DFT results

r2SCAN meta-GGA run on tetragonal NbSi2C3 (space group I-4m2) (remark: without LO-TO splitting) finished: ω_max(Γ) = 791 1/cm
HSE06 hybrid DFT run on tetragonal InHCl (space group I4/mmm), at 4 GPa (remark: doubtful: two programs disagree under PBEsol; without LO-TO splitting) finished: ω_max(Γ) = 4314 1/cm